Computed values

Formula	Space group	Functional	Volume-normalised absorption cross-section of a small spherical particle in water over 400–700 nm [μm²/μm³]	Volume-normalised absorption cross-section of a small spherical particle in water over 700–1350 nm [μm²/μm³]
Hf2ZrAg	P4/mmm	DFT-r2SCAN	15	4.3
C2NZr8	C2/m	DFT-r2SCAN	16	6.2
AgCu3	P21/m	DFT-r2SCAN	28	1.3
hexagonal AgNiO2	P63/mmc	r2SCAN+U	13	17
MoCoRu2	P4/mmm	DFT-r2SCAN	6.3	2.1
Au2GaScZn2	P-3m1	DFT-r2SCAN	17	3.2
Ga9La3Mg2	Immm	DFT-r2SCAN	11	4.0
Cu2LaZn10	Fmmm	DFT-r2SCAN	12	3.6
S4Ti5	I4/m	DFT-r2SCAN	23	7.0
S7Y8	Fm-3m	DFT-r2SCAN	51	5.2
Ba2CaB18	P4/mmm	DFT-r2SCAN	4.6	0.09
CrHf2In	P4/mmm	DFT-r2SCAN	8.0	4.0